| compound | functional | shortest centre–ligand Ba–O bond length [Å] | longest Ba-O bond length, centre to ligand [Å] | q_IAO of the central Ba [e] | central-atom Ba charge from Bader charge analysis [e] | interatomic distance between the two central atoms [Å] |
|---|---|---|---|---|---|---|
| gaseous [Ba(OEt)2]2 | PBE0-D3(BJ) | 2.296 | 2.808 | 1.91 | 1.62 | 3.525 |